First-principles data

Calculations on S on Cd's site in Cd3SeS2 (Fdd2) (site 16b at 0.01 0.08 0.5) with r2SCAN+rVV10 with HSE06 band edges yield a (+2/+1) CTL above the VBM of 0.23 eV, a (+2/+1) CTL below the CBM of 1.66 eV, a (+1/0) CTL above the VBM of 0.53 eV, a (+1/0) CTL below the CBM of 1.36 eV, a (0/-1) CTL above the VBM of 1.47 eV and a (0/-1) CTL below the CBM of 0.42 eV. With DFT-HSE06, we obtain for the V<sub>Te</sub> defect in lanthanum oxytelluride (I4/mmm) (remark: further charges may be stable) a (+2/+1) CTL above the VBM of 1.73 eV, a (+2/+1) CTL below the CBM of 1.04 eV, a (+1/0) CTL above the VBM of 2.27 eV and a (+1/0) CTL below the CBM of 0.51 eV. With r2SCAN+rVV10 with HSE06 band edges, we obtain for the V<sub>Te</sub> defect in ZrCu<sub>2</sub>Te<sub>3</sub> (C2/m) (Wyckoff site 4i, x = 0.42, y = 0, z = 0.64) (remark: further charges may be stable) a (+2/+1) CTL above the VBM of 0.15 eV and a (+2/+1) CTL below the CBM of 0.15 eV. With DFT-HSE06, we obtain for the Ga<sub>Ti</sub> defect in rutile (titanium dioxide) (remark: sensitive to the host's soft mode) a (+1/0) CTL above the VBM of 0.26 eV, a (+1/0) CTL below the CBM of 3.12 eV, a (0/-1) CTL above the VBM of 0.29 eV and a (0/-1) CTL below the CBM of 3.09 eV.